{"formula": "adsorbate-free CoSi2(111) cut to expose an intact Si-Co-Si sandwich layer", "case": "Br atom (bonded to Si and Co of the surface; one of 2 alike) of reacted SiBr4 (split into Br2Si (on Co and Si) and 2 × Br (on Co and Si)), areal coverage of 0.91 per square nanometer", "xc": "PBEsol ΔSCF on r²SCAN+rVV10 geometries", "remark": "not checked against measurements; other products may be lower", "BE(Br 3d5/2) + Φ(adsorbate-free surface) − BE(Br 3d5/2, Br bonded to Si in SiBr4 gas) [eV]": -2.31}
{"formula": "pristine (-111) facet of m-HfO2", "case": "Br atom (in Br3Si; bonded to Si, and to Hf of the surface; one of 2 alike) of reacted SiBr4 (split into Br3Si (on Hf and O) and Br (on Hf)), areal coverage of 0.76 per square nanometer", "xc": "PBEsol ΔSCF on r²SCAN+rVV10 geometries", "remark": "not checked against measurements; other products may be lower", "Br 3d5/2 binding energy shift relative to Br bonded to Si in gas-phase SiBr4 [eV]": -0.68}